Formula & Space group & System & Method & Remark & Result \\
\hline
monoclinic HfO2 & P21/c & Sn on Hf's site next to interstitial H, net spin 0 μB at charge -1 and 1 μB at charge -2, in a metastable form at charge -1 & r²SCAN & one charge is never the lowest (negative U); the pair isn't bound at some charges; the host also self-traps holes; such energies were too low in their lab check & vertical emission energy for radiative hole capture at charge state -2 2.89 eV \\
3C-SiC & - & substitutional copper impurity at the silicon site, net spin 3 μB at charge 0 and 2 μB at charge -1 & HISS & the spin is unsure; such values missed their lab check & E$_{em}$^vert (e⁻ capture, initial q = 0) 0.82 eV; vertical photoionisation energy for electron release from charge state -1 1.41 eV; vertical emission energy for radiative hole capture at charge state -1 1.34 eV; vertical hole photoionization energy of the defect in charge state 0 1.94 eV \\